Simulation summary

Crystal	Space group	Method	Result
N6 Sc1 W2 Y1	C2/c, No. 15	DFT-r2SCAN	mean Y Bader volume 13.1 Å3; mean Sc Bader volume 9.6 Å3; mean W Bader volume 12.6 Å3; mean N Bader volume 17.0 Å3
Ag3 Br6 Na2 Tl1	C2/m, No. 12	r²SCAN+rVV10	mean Na Bader volume 9.9 Å3; mean Tl Bader volume 29.0 Å3; mean Ag Bader volume 20.5 Å3; mean Br Bader volume 34.1 Å3
Al3 Si1	Pm-3m, No. 221	DFT-r2SCAN	mean Al Bader volume 12.7 Å3; mean Si Bader volume 23.1 Å3
Ba2 In1 O6 Sc1	Fm-3m, No. 225	DFT-r2SCAN	mean Ba Bader volume 22.9 Å3; mean Sc Bader volume 8.0 Å3; mean In Bader volume 10.8 Å3; mean O Bader volume 14.0 Å3
Au3 Mg2 Pt3	Pmmm, No. 47	DFT-r2SCAN	mean Mg Bader volume 5.2 Å3; mean Pt Bader volume 20.0 Å3; mean Au Bader volume 19.4 Å3
Au3 Cu1 Sc4	R-3m, No. 166	DFT-r2SCAN	mean Sc Bader volume 11.1 Å3; mean Cu Bader volume 20.9 Å3; mean Au Bader volume 28.5 Å3
C₁₂H₈CuN₈NiO₄	C2/c, No. 15	r²SCAN+rVV10	mean Cu Bader volume 10.1 Å3; mean Ni Bader volume 8.9 Å3; mean C Bader volume 9.5 Å3; mean O Bader volume 14.1 Å3; mean N Bader volume 13.7 Å3; mean H Bader volume 5.8 Å3
wurtzite LiCl	-	DFT-r2SCAN	mean Li Bader volume 3.6 Å3; mean Cl Bader volume 37.1 Å3
Cs3TiF7	P4/mbm	DFT-r2SCAN	mean Cs Bader volume 34.9 Å3; mean Ti Bader volume 6.4 Å3; mean F Bader volume 16.0 Å3
Ir2 Rh1 Te6	C2/m, No. 12	DFT-r2SCAN	mean Rh Bader volume 18.1 Å3; mean Ir Bader volume 20.7 Å3; mean Te Bader volume 26.5 Å3
Pd1 Pt1 Zr1	Cmcm, No. 63	DFT-r2SCAN	mean Zr Bader volume 12.8 Å3; mean Pd Bader volume 17.6 Å3; mean Pt Bader volume 21.9 Å3
Ag1 Au2 Mg1	I-4m2, No. 119	DFT-r2SCAN	mean Mg Bader volume 5.8 Å3; mean Ag Bader volume 18.2 Å3; mean Au Bader volume 22.7 Å3
ZrPdAu4	C2/m	DFT-r2SCAN	mean Zr Bader volume 12.8 Å3; mean Pd Bader volume 16.5 Å3; mean Au Bader volume 18.8 Å3
Ta1 Te8 V3	R-3m, No. 166	r²SCAN+rVV10	mean Ta Bader volume 15.5 Å3; mean V Bader volume 11.5 Å3; mean Te Bader volume 34.6 Å3
Pd2 Pt4 V1	C2/m, No. 12	DFT-r2SCAN	mean V Bader volume 9.4 Å3; mean Pd Bader volume 14.6 Å3; mean Pt Bader volume 16.4 Å3
CoUSe3	Pnma	DFT-r2SCAN	mean Co Bader volume 11.6 Å3; mean U Bader volume 19.5 Å3; mean Se Bader volume 24.5 Å3
Al1 Fe8 Y3	R3m, No. 160	DFT-r2SCAN	mean Y Bader volume 14.7 Å3; mean Fe Bader volume 16.2 Å3; mean Al Bader volume 16.4 Å3
O8 Rb1 Se2 Tl1	R-3, No. 148	DFT-r2SCAN	mean Rb Bader volume 27.2 Å3; mean Tl Bader volume 15.3 Å3; mean Se Bader volume 8.6 Å3; mean O Bader volume 16.7 Å3
TiCuGaGe	P4/nmm	DFT-r2SCAN	mean Ti Bader volume 10.7 Å3; mean Cu Bader volume 12.7 Å3; mean Ga Bader volume 17.2 Å3; mean Ge Bader volume 18.4 Å3
Ac3 Cr2 Li1 O9	C2, No. 5	r²SCAN+U	mean Li Bader volume 2.7 Å3; mean Cr Bader volume 6.5 Å3; mean Ac Bader volume 19.6 Å3; mean O Bader volume 11.8 Å3
vacancy-ordered double perovskite Cs2WCl6	Fm-3m	r²SCAN+U+rVV10	mean Cs Bader volume 35.2 Å3; mean W Bader volume 12.8 Å3; mean Cl Bader volume 30.2 Å3
Ag1 Al1 Ba1	P2₁/c, No. 14	DFT-r2SCAN	mean Ba Bader volume 30.1 Å3; mean Ag Bader volume 33.1 Å3; mean Al Bader volume 24.5 Å3
Br6 Pu1 Tl1	R-3, No. 148	r²SCAN+rVV10	mean Tl Bader volume 33.5 Å3; mean Pu Bader volume 17.9 Å3; mean Br Bader volume 35.2 Å3
Au1 Bi1 Zn1	R-3m, No. 166	r²SCAN+rVV10	mean Au Bader volume 25.0 Å3; mean Zn Bader volume 14.8 Å3; mean Bi Bader volume 29.0 Å3